Crystal	Space group	Functional	Mean electron effective mass [electron masses]
Pb2SnO4	P42/mbc	r2SCAN	0.35
H4NO12P3Zr2	R3c, no. 161	r2SCAN	5.60
Y6MgSi2Se14	P3	r2SCAN	0.91
Ca2FeO6W	P1, no. 1	r2SCAN+U	3.70
BaVO2(AsO4)	P21/c	r2SCAN	15.00
yttrium cobaltite	Pnma, no. 62	r2SCAN+U	1.40
Am2NbO7Sc	Imma, no. 74	r2SCAN	13.00
BH2MnO6P	P3_121, no. 152	r2SCAN+U	0.56
CoCr4MgO8	I-4m2, no. 119	r2SCAN+U	2.70
Cd(SO2)2(AsF6)2	Fdd2	r2SCAN	7.70
Cl6InNpRb	P4_2nm, no. 102	r2SCAN+rVV10	38.00
Cd2PbRb4Sn	Amm2, no. 38	r2SCAN	0.55
HO12P3Sr5 apatite	-	r2SCAN	1.80
AuBrCsRb	R3m, no. 160	r2SCAN+rVV10	0.43
CrIn3S6	R3, no. 146	r2SCAN	1.30
O2Sc2Se	P6_3/mmc, no. 194	r2SCAN	0.80
AuI4O12Tl	C2, no. 5	r2SCAN	5.80
NaCa2PbCl8	P2/m	r2SCAN+rVV10	8.00
C14H10CdN6Zn	Cccm, no. 66	r2SCAN+rVV10	7.70
Br6CaTlTm	P-31c, no. 163	r2SCAN+rVV10	1.20
BrF3KSb	P-1, no. 2	r2SCAN	0.90
CuIIn2Se3	Cm, no. 8	r2SCAN+rVV10	0.15
F8NaRe	P4/nmm, no. 129	r2SCAN	9.60
zinc thiogallate	R-3m, no. 166	r2SCAN+rVV10	0.23